## ZnPt3O7 (Pmn2_1)
r2SCAN+U results
E_f: -0.90 eV atom⁻¹

## Ca2Pb3O8 (C2/m), temperature: 300
Boltzmann equation in r2SCAN results
isotropic average of the lattice thermal conductivity tensor at 300 K (Boltzmann transport, r2SCAN meta-GGA): 5.31 W m-1 K-1
lowest directional κL at 300 K (r2SCAN): 1.28 W m-1 K-1
ratio of the largest to the smallest principal lattice thermal conductivity at 300 K calculated with r2SCAN: 7.6
average frequency-normalised phonon broadening at 300 K at the r2SCAN level: 2.4 %
proportion of κL due to wave-like phonon tunnelling at 300 K (Boltzmann equation, r2SCAN): 6.00 %